{"compound": "Si at the Σ3 (111)[1-10] symmetric tilt grain boundary of bcc W", "system": "most stable site, solute coverage of 1 atom per 0.70 nm²", "method": "r2SCAN", "distance between the silicon solute and its closest tungsten neighbor [angstrom]": 2.29, "Bader partial charge of the Si impurity atom [e]": -0.08, "atomic volume of the Si solute (Voronoi) [Å3]": 13.7}